Calculated properties

* NH2 adsorbed on α-quartz SiO2(10-10) with 7.6 vicinal silanols per nm², coverage 0.76 per nm², intact: r²SCAN+rVV10 closest H···N hydrogen-bonding contact, surface O-H as donor 1.66 Å, largest Δd(N-H) on adsorption -0.005 Å
* SiH2(NHtBu)2 adsorbed on a free monolayer of MoS2, with one top S in 16 missing, coverage 0.72 per nm², intact: r²SCAN+rVV10 N-H(ads)···S hydrogen bond length (shortest, H···S) 2.63 Å, largest Δd(Si-N) on adsorption -0.010 Å
* CoCp(CO)2 adsorbed on hydroxylated β-Ga2O3(010), with 5.8 terminal OH and 5.8 bridging OH per nm², coverage 0.73 per nm², intact: r²SCAN+rVV10 shortest O-H···O hydrogen bond length, from surface H to acceptor O 2.24 Å, largest Δd(Co-C) on adsorption 0.039 Å, largest C-C bond length change, adsorbed minus free molecule 0.019 Å, largest Δd(C-O) on adsorption 0.011 Å
* Si(OEt)4 adsorbed on Ge(100)-(2×1), with one OH and one H on each dimer, and every OH on the same side of the row, coverage 0.78 per nm², intact: r²SCAN+rVV10 shortest O-H···O hydrogen bond length, from surface H to acceptor O 1.80 Å, largest Δd(C-O) on adsorption 0.026 Å